First-principles data

crystal; space group; case; theory; remark; result
La2YTi3O9; P4/mmm; -; r2SCAN; -; density of states N(E) averaged over approximately EF ± 0.4 eV 0.402 states/eV per atom
W₂V₂SSe₇; P3m1, no. 156; -; PBE; -; "density of states N(E) averaged over approximately EF ± 0.4 eV 0.250 states/eV per atom; spin polarization around the Fermi energy -18.63 %; maximum spin magnetic moment on a single atom 1.072 μ_B"
Pd4In5Ga3; P-43m; -; PBEsol; doubtful; density of states N(E) averaged over approximately EF ± 0.4 eV 0.339 states/eV per atom
tantalum niobium nitride (TaNbN₂); Pmm2, no. 25; biaxial ε∥ = -1.2%, (100) plane; PBE; -; "density of states N(E) averaged over approximately EF ± 0.4 eV 0.080 states/eV per atom; E_strain 7.804 meV/atom; mean in-plane stress (negative in compression) -9.480 GPa"
HgBa2Ca2Cu3O8; P4/mmm; +1.5% biaxial strain in the (100) plane; PBEsol; -; "density of states N(E) averaged over approximately EF ± 0.4 eV 0.147 states/eV per atom; E_strain 3.031 meV/atom; mean in-plane stress (negative in compression) 2.359 GPa"
niobium chromium nitride (Nb₇CrN₈); P3̄m1, no. 164; constrained to the Mo₇CrN₈ lattice; PBEsol; -; density of states N(E) averaged over approximately EF ± 0.4 eV 0.363 states/eV per atom
titanium tantalum carbide (TiTa₅C₆); P3̄m1, no. 164; -; PBEsol; -; density of states N(E) averaged over approximately EF ± 0.4 eV 0.307 states/eV per atom
ruthenium nickel silicide (RuNiSi₄); C2/m, no. 12; -; PBEsol; -; density of states N(E) averaged over approximately EF ± 0.4 eV 0.273 states/eV per atom
silver manganese fluoride (AgMnF₄); P4̄3m, no. 215; -; revPBE; doubtful; density of states N(E) averaged over approximately EF ± 0.4 eV 0.554 states/eV per atom
tantalum nitride (Ta₅N₆); P6₃/mcm, no. 193; [112̄0] axis strained uniaxially by -0.5%; PBE; doubtful; density of states N(E) averaged over approximately EF ± 0.4 eV 0.279 states/eV per atom
W4Se3Te5; Pm; -; r2SCAN; -; density of states N(E) averaged over approximately EF ± 0.4 eV 0.216 states/eV per atom
MnFe₂Pt₄Ni₅ intermetallic; Pmm2, no. 25; uniaxially strained by +3% along [100], zero transverse strain; PBEsol; -; "density of states N(E) averaged over approximately EF ± 0.4 eV 0.874 states/eV per atom; spin polarization around the Fermi energy -33.57 %; maximum spin magnetic moment on a single atom 3.526 μ_B; E_strain 10.43 meV/atom; stress along the uniaxial loading direction (positive for tension) 8.788 GPa"
iron nickel boride (FeNi₃B₃); Cc, no. 9; biaxial ε∥ = +1.6%, (001) plane; PBE; -; "density of states N(E) averaged over approximately EF ± 0.4 eV 0.595 states/eV per atom; spin polarization around the Fermi energy -18.49 %; maximum spin magnetic moment on a single atom 1.276 μ_B; E_strain 5.712 meV/atom; mean in-plane stress (negative in compression) 6.559 GPa"
lithium iron niobium oxide (LiFeNbO₄); Imma, no. 74; uniaxially strained by +2.4% along [100], zero transverse strain; LDA; doubtful; "density of states N(E) averaged over approximately EF ± 0.4 eV 0.373 states/eV per atom; spin polarization around the Fermi energy -80.11 %"
niobium titanium oxide (NbTi₅O₁₂); C2/m, no. 12; biaxial ε∥ = -2.4%, (001) plane; PBE; doubtful: the average over energy may be far from the value at the Fermi level itself, and can even change the other way; density of states N(E) averaged over approximately EF ± 0.4 eV 0.276 states/eV per atom
SnCSe4; C2/m; -; WC; -; density of states N(E) averaged over approximately EF ± 0.4 eV 0.394 states/eV per atom